Calculated properties

formula & space group & case & method & remark & result \\
\hline
NiCuAl & I4mm & - & r²SCAN & - & lattice constant a 2.901 Å; lattice constant c 8.380 Å; density 7.029 g/cm³; mean distance to the nearest neighbour 2.454 Å; shortest distance between two atoms 2.432 Å \\
In2SiS2Se & P-1 & sheet, 2 layers & HISS & doubtful & mean electron mass 0.98 m_e \\